formula, case, method, remark, N 1s core-level binding energy shift from the defect-free crystal [eV]
alpha-GaN, "complex formed by a calcium substitutional on gallium and a fluorine substitutional on nitrogen (Ca(Ga)–F(N)), charge -1, atom: N with 3 Ga at 1.87 to 1.90 Å and 1 Ca at 2.26 Å, 2.3 Å from the defect", PBEsol ΔSCF on r2SCAN geometries, such values missed their lab check, -1.26